Computed values

- gaseous ZrOBr, name: bromooxozirconium: ωB97M-V//ωB97X-D3(BJ) (remark: spin-contaminated) Zr 5s share of the extra electron's orbital in the relaxed anion 65 %, Zr 4d share of the extra electron's orbital in the relaxed anion 13 %, share of the extra electron's orbital in the relaxed anion that lies outside the free atoms' occupied shells 16 %, root-mean-square radius of the extra electron's orbital in the relaxed anion 2.3 Å